At the PBEsol level, NaCl (No. 225) (under uniaxial tension along [110], all other stress components relaxed) (remark: past the first instability in r2SCAN) shows a σ_true (tension, ε = 22.5%) of 4.90 GPa, a σ_true (tension, ε = 25%) of 5.08 GPa, a σ_true (tension, ε = 27.5%) of 5.18 GPa, a σ_true (tension, ε = 30%) of 5.23 GPa, a σ_true (tension, ε = 32.5%) of 5.23 GPa and a σ_true (tension, ε = 35%) of 5.18 GPa.
At the rev-vdW-DF2 level, the surface reaction Ti(C6H6)2(ad) → Ti(C6H6)(ad) + C6H6(ad) on Si-terminated TiSi2(021) (C49 phase, axis order a < c < b) (remark: this method puts whole depositions too far uphill) shows a reaction energy at infinite separation of the adsorbed species of -2.13 eV.
According to harmonic transition-state theory on r2SCAN+rVV10//rev-vdW-DF2, the reaction CH2CH* + O* → CH2C* + OH* on Rh(100) (remark: the same calculation in rev-vdW-DF2 missed its lab check on barriers) has a base-10 logarithm of the per-site forward rate constant in s⁻¹ at 200 °C and unit coverages of 2.4, a base-10 logarithm of the per-site forward rate constant in s⁻¹ at 300 °C and unit coverages of 4.2, a base-10 logarithm of the per-site forward rate constant in s⁻¹ at 400 °C and unit coverages of 5.5 and a lg(k_rev/s⁻¹) at 300 °C, site-normalised, unit coverages of 1.1.
According to PBEsol ΔSCF on r2SCAN+rVV10 geometries, a C atom (in CH3; bonded to 3 H, and to Si of the surface) of reacted Pt(MeCp)Me3 (split into C9H15Pt (on N and Si) and H (on N)) on clean β-Si3N4(0001) surface (surface coverage 0.67 nm⁻²) (remark: its lab check passed, but had no case like this; the surface is metastable, as it has a lower form; other products may be lower) has a BE(C 1s) relative to E_vac of the surface prior to adsorption (single-line experimental calibration) of 290.03 eV.
At the r2SCAN molecular dynamics level, a recoiling C atom in SiC (P63mc) (4H polytype, on one of the polytype's inequivalent sites, bonded to 4 Si, 192-atom cell at 0 K, kicked along [-1 0.52 0.48 0.73], 45° from pointing at a bonded neighbour, on a line that passes 0.9 Å from the Si atom 4.3 Å ahead, one trajectory after a recoil of 27.1 eV) shows a potential energy relative to the perfect crystal at 23.77 fs of 17.95 eV, a potential energy relative to the perfect crystal at 35.57 fs of 21.01 eV, a potential energy relative to the perfect crystal at 53.82 fs of 22.30 eV, a potential energy relative to the perfect crystal at 81.29 fs of 20.58 eV, a potential energy relative to the perfect crystal at 121.29 fs of 19.94 eV and a potential energy relative to the perfect crystal at 182.94 fs of 18.94 eV.
According to PBEsol, a defect pair of a substitutional carbon impurity at the sulfur site and a substitutional tungsten impurity at the molybdenum site (C_S–W_Mo) in 2H-MoS2 (No. 194) (2H polytype, at the measured lattice, charge -1, Cs symmetry, local vibrational mode: the 3rd highest of 3) has a harm. freq. of 583 cm⁻¹.
According to RPBE on rescaled r2SCAN geometries, a pair of substitutional tantalum (replacing ruthenium) and interstitial nitrogen atoms in Ru (No. 194) (periodic simulation cell of 96 sites) (remark: not checked against measurements; only an order of magnitude, with no vibrational entropy) has a log₁₀ K_pair at 100 °C (dilute-limit equilibrium ratio of pair concentration to the product of isolated-solute concentrations, all per host atom) of 8.0 and a log₁₀ K_pair at 400 °C (dilute-limit equilibrium ratio of pair concentration to the product of isolated-solute concentrations, all per host atom) of 4.8.
At the RPBE//rev-vdW-DF2 level, *CCCH(O)O → *CCCHO + *O over Ir(100) (remark: not checked against measurements) shows a reaction energy at infinite separation of the adsorbed species of -0.85 eV.
At the RPBE//r2SCAN+rVV10 level, the reaction Hf(SCH3)3* + Cl* → Hf vacancy + HfCl(SCH3)3(g) at a top Hf atom (originally bonded to 4 O and 3 Cl) on chlorinated m-HfO2(-111) with 9.2 Cl/nm² (cell area 1.31 nm²) (remark: not checked against measurements; includes the strain of a crowded layer; may include a rearrangement of the surface) shows an energy cost of releasing the etch product from the surface into the gas phase of -0.25 eV.
According to optB88-vdW//rev-vdW-DF2, Al(CH3)3_ads + CuI_ads → Al(CH3)3I_ads + Cu_ads on mixed Al/Cu-terminated θ-CuAl2(101) (remark: the same calculation in rev-vdW-DF2 missed its lab check; the surface itself rearranges; no saddle was found on the path; further bonds break past the saddle; the top lies below the separated reactants or products) has a forward barrier on the proposed reaction coordinate, measured from the reactants adsorbed apart from each other of 0.02 eV.
At the PBEsol on HSE06 geometries level, a substitutional cadmium impurity at the aluminum site (Cd_Al) in AlN (charge +1, spin 1, about C1 symmetry, nucleus: Al with 4 N at 1.87 to 1.91 Å, 1.91 Å from the atom with the most spin) (remark: the isotropic part lacks core polarization) shows a ²⁷Al isotropic hyperfine coupling constant of -7.41 MHz and an axial part b of the aluminum-27 hyperfine interaction (A∥ = A_iso + 2b) of 0.29 MHz.
According to r2SCAN ΔSCF on r2SCAN+rVV10 geometries, an O atom (in C5H14NOSn; bonded to H and Sn, and to Zn of the surface; donating an H bond to O) of the adsorbed product of the step O-Sn(iPr)(NMe2)2* + H2O → O-Sn(iPr)(NMe2)(OH)* + HNMe2 (earlier: Sn(iPr)(NMe2)3 binds at O-H and loses NMe2 as HNMe2) on hydroxylated w-ZnO(0001) with a bridging OH coverage of 5.6 nm⁻² (surface coverage 0.92 nm⁻²) (remark: not checked against measurements; the slab has an unscreened polarization field; the product may have lower forms) has a shift in O 1s core ionisation energy relative to oxygen attached to 2 H in H2O gas of -5.41 eV, an O 1s initial-state shift vs. O bound to 2 H in H2O(g) of -1.72 eV and an O 1s final-state shift (screening part only) vs. O bonded to 2 H in H2O(g) of -3.69 eV.
At the r2SCAN+rVV10 on r2SCAN geometries level, cleavage through a sheet of In on Cu sites in the (111) plane of Cu (Fm-3m) (9.04 In per nm² or 1 per 2 primitive cells of the plane, neutral cell, cut between atomic planes 2.06 Å apart) (remark: not checked against measurements) shows a change in rigid work of separation per In atom relative to the pure crystal of -0.96 eV, an ideal cleavage strength (rigid separation, estimated at the opening where the r2SCAN stress peaks) of 14.5 GPa and a relative change in peak traction compared with the pure crystal, estimated at the r2SCAN peak opening of -40.0 %.
According to r2SCAN on r2SCAN+rVV10 geometries, an F atom (in CF2; bonded to C; one of 2 alike) of reacted CF2 (inserted into a surface Si-Si bond) on F/Si(100)-(2×1) (1 ML, one F per dimer atom) (surface coverage 0.85 nm⁻²) (remark: other products may be lower) has an atoms-in-molecules (AIM) charge on F in the ground state of -0.65 e, a final-state partial charge on F from Bader analysis, including the charge of the core hole of 0.05 e and a core-hole-induced increase in the adsorbate's Bader electron count (overestimates CT) of 0.35.
According to r2SCAN, a Zn atom (bonded to 4 O; 2.86 Å from the defect) at interstitial H (charge +1; as a hydroxyl; nearest metals Zn at 2.3 Å, Zn at 2.4 Å, In at 2.7 Å, Zn at 2.9 Å and Zn at 3.2 Å) in amorphous In-Zn oxide (In:Zn = 1:3) (remark: not checked against measurements; a learned potential made the glass; includes a lasting rearrangement of the glass; without the cell's charged background, about 0.2 eV higher per unit of positive charge; with the core hole its sign may differ) has an initial-state ΔBE(Zn 1s) vs. the Zn mean in the defect-free film of -0.14 eV and an initial-state Zn 1s core-level binding energy shift relative to the same atom in the defect-free structure of 0.09 eV.
According to rev-vdW-DF2, the sublimation 1/2 In2(C12H26N2O2)2(Me)2(s) → InC13H29N2O2(g) (C12H26N2O2 has SMILES CN(C)CCN(CC(C)(C)[O-])CC(C)(C)[O-]) (molecular crystal, SG P21/c, 2 f.u./primitive cell, hypothetical packing modeled on the Al analog) (remark: this method missed its lab check on differences between like compounds; this functional's sublimation energies depend on the pseudopotentials) has an electronic sublimation energy (no vibrational corrections) of 149.4 kJ mol⁻¹ and a ΔH_sub(298 K) estimated as ΔE_static − 2RT of 144.4 kJ mol⁻¹.
At the B2GP-PLYP-D3(BJ)//ωB97X-D3(BJ) level, the gas-phase ion-pair formation e⁻ + Zr(NH2)2(NMe2) → Zr(NH2)2⁻ + NMe2⁺ (rearranged) + e⁻ (remark: not checked against measurements; spin-contaminated) shows a reaction threshold energy from thermochemistry at 0 K of 9.37 eV.
At the PBEsol on r2SCAN geometries level, Re on W's site in WSi2 (I4/mmm) (rich limits set by the pure elements or spontaneous vacancies, ignoring other compounds) (remark: not checked against measurements; may not be converged with the cell's size) shows a Re impurity formation energy in the W-rich limit, referenced to bulk Re of 0.11 eV and a Re impurity formation energy in the Si-rich limit, referenced to bulk Re of -1.23 eV.
According to r2SCAN ΔSCF on r2SCAN+rVV10 geometries, a C atom (bonded to H and 2 C, and to Mo of the surface; C-C 1.43 to 1.45 Å, C-surface Mo 2.53 Å; one of 3 alike) of intact adsorbed benzaldehyde on bare Mo(110) (coverage 0.89 per nm²) (remark: not checked against measurements) has a core-level C 1s binding-energy shift (relative to C bonded to H and 2 C in gaseous benzaldehyde, a mean over 3 such atoms, after adding the adsorbate-free surface's work function) of -1.47 eV, an initial-state part of the C 1s shift (relative to C bonded to H and 2 C in gaseous benzaldehyde, a mean over 3 such atoms, after adding the adsorbate-free surface's work function) of 1.34 eV and a final-state (screening) part of the C 1s shift (relative to C bonded to H and 2 C in gaseous benzaldehyde, a mean over 3 such atoms, after adding the adsorbate-free surface's work function) of -2.81 eV.
At the HSE06+D3(BJ)//r2SCAN+rVV10 level, a 4-atom Sb cluster on bare MgO(100) (lowest form found, unreacted with the surface) (remark: the same calculation in r2SCAN+rVV10 missed its lab check) shows a cluster binding energy per atom vs. separated adatoms on the surface (positive = bound) of 1.72 eV, an E_bind per atom, free-atom reference (positive = stable) of 2.61 eV and a fragmentation energy, N → 2 + 2 atoms, both fragments adsorbed of 2.61 eV.
At the ωB97X-D3(BJ) level, the product adduct in the gas-phase ligand-exchange reaction of Nb(CH3)3Cl2 with BH3 to give NbH(CH3)2Cl2 and BH2CH3 (singlet spin state) shows a Mayer bond order of the longer additional Nb-H bond between the two reactants of 0.24 and a Hirshfeld partial charge summed over the first reactant's atoms of 0.10 e.
At the HSE06 at r2SCAN's lattice level, a substitutional sulfur impurity at the antimony site (S_Sb) in GaSb (charge +1, Td symmetry, local vibrational mode: the only one, mostly of atoms other than the defect's S, in a phonon gap) (remark: its lab check passed, but had no case like this) shows a harmonic vibrational frequency (64-site supercell, single k-point) of 173 cm⁻¹.
At the ωB97M-V/SMD//B3LYP-D4 with no outer waters level, the 1:1 reaction of aqueous [MoO4]²⁻ with dissolved C6H6O yielding [MoO3(C6H5O)(OH)]²⁻ (ligand, in any protonation state: phenolate) (remark: not checked against measurements, and ωB97M-V/SMD's mean absolute error on binding constants is 9.3 log units) shows a log10 equilibrium constant (25 °C) of -7.9 and a ΔrG° at 25 °C of 45.0 kJ mol⁻¹.
According to harmonic transition-state theory on RPBE//rev-vdW-DF2, the reaction Cu(hfac)* + H* → Cu* + Hhfac* on Al/Cu-terminated η2-CuAl(001) (axes b < c < a) (Hhfac: hexafluoroacetylacetone (enol), hfac: hexafluoroacetylacetonate) (remark: the saddle is only one stage's, and another may be higher; DFT didn't follow the whole path) has a base-10 logarithm of the per-site forward rate constant in s⁻¹ at 200 °C and unit coverages of -2.4, a base-10 logarithm of the per-site forward rate constant in s⁻¹ at 300 °C and unit coverages of 0.3, a base-10 logarithm of the per-site forward rate constant in s⁻¹ at 400 °C and unit coverages of 2.2 and a lg(k_rev/s⁻¹) at 300 °C, site-normalised, unit coverages of 4.4.